First-principles data

[HSE06] NbPd₄ (space group #87), (001)-plane biaxial strain: -0.5%: min. optical phonon freq. at Γ (imag. as negative) = 130.0 cm-1